Formula & Space group & System & Theory & Remark & Result \\
\hline
alpha-Al2O3 & R-3c & Ge on Al's site next to interstitial H, charge 0, C3 symmetry, atom: the defect's H, with 1 Ge as neighbours & r2SCAN & - & single-atom (Einstein) wavenumber (stiffest axis, with all other atoms held) 2337 cm-1; single-atom (Einstein) wavenumber (middle axis, with all other atoms held) 1221 cm-1; single-atom (Einstein) wavenumber (softest axis, with all other atoms held) 1220 cm-1 \\
Mo(CO)5 adsorbed on tetragonal MoSi2(110) with mixed Mo/Si termination & - & - & rev-vdW-DF2 & a pose with a barely broken bond is lower; some starts fell apart, so it may be short-lived & shortest bond from adsorbate Mo to surface Si 2.48 Å; shortest bond from adsorbate Mo to surface Mo 3.04 Å; shortest bond from adsorbate C to surface Mo 2.03 Å; shortest bond from adsorbate O to surface Mo 2.13 Å; shortest bond from adsorbate C to surface Si 1.98 Å; longest Mo-C bond length within the adsorbate 2.67 Å \\